## Cr2Pd9Zn (space group P4/mmm), Fe dopant on a Cr site (FeCr), substituted fraction x = 1/8
PBEsol results
remark: not the ground state
DOS within ~0.4 eV of EF: 1.133 states/eV per atom
electron spin polarization in an energy window around EF: 34.13 %
maximum spin magnetic moment on a single atom: 3.303 μ_B

## Ag5Au3Hf2 (space group Amm2)
PET-MAD-S 1.6 (machine-learned potential) results
formation enthalpy: -0.11 eV per atom

## Hg3STe2 (010) (space group Cmc21), t_film = 3.8 Å
PBEsol results
electron affinity: 4.16 eV

## Sr4O3F2 (space group C2/m), (010) surface, 7.2 Å film
HSE06 results
theoretical minimum direct energy gap: 3.011 eV

## Ge2IrNi3 (space group Pmc21), neutral Ni monovacancy (VNi) (4-fold site), 24 atoms per supercell, pure elements as reference
PBEsol results
defect formation energy: 0.62 eV

## GePtZr2, (010)-oriented slab, ~8 Å thick, indexed on the ordered crystal's axes, outermost Pt replaced by Pd
r2SCAN results
E_vac − EF: 3.71 eV

## NbCo4Al5 (space group P4/mmm)
HSE06 results
theoretical band gap: 0.00 eV

## ZrO2 (zirconia) (space group P42/nmc)
SevenNet-l3i5 (machine-learned potential) results
B0: 159 GPa
experiment: ZrO2 (ZrO2 type, 7-coordinated, P21/c): bulk modulus = 210 GPa

## HfLa2O5 (space group C2/c), Cl dopant on an O site (ClO) (site 1 of 3), dopant: Cl, 2.5%
BLYP results
theoretical widest band gap in the vicinity of the Fermi level: 2.877 eV
theoretical E_LUMO − E_HOMO: 0.367 eV

## Cl6HgMnRb2 (space group R-3)
HSE12s results
remark: not the ground state
theoretical band gap: 2.15 eV

## Fe3Ni2 (space group Pmna)
r2SCAN+rVV10 results
remark: doubtful: it includes the strain energy of another functional's geometry
formation enthalpy: -0.01 eV per atom

## WCoGe (space group P-62m), (10-10) surface, 15.6 Å film
HSE12s results
remark: doubtful: the cells may be in different spin or electronic states, so their differences needn't come from the stated change
magnetic moment per atom: 0.70 μB/atom

## Mo4NbW2 (space group I4mm)
PBEsol results
frequency of the lowest Γ-point optical mode (negative values denote imaginary frequencies): 85.24 1/cm

## CrZnSF5 (space group P1), Ga substituting for Zn (4-fold site), 1 in 4
r2SCAN results
maximum spin magnetic moment on a single atom: 2.546 μ_B

## Ti3Pt3Ge2Si (space group Imm2)
TM results
remark: doubtful: it includes the strain energy of another functional's geometry
formation enthalpy: -0.85 eV per atom

## N5Ta4 (space group I4/m), Pb dopant on a Ta site (PbTa), substituted fraction x = 1/16
r2SCAN+SOC results
DOS within ~0.4 eV of EF: 0.197 states/eV per atom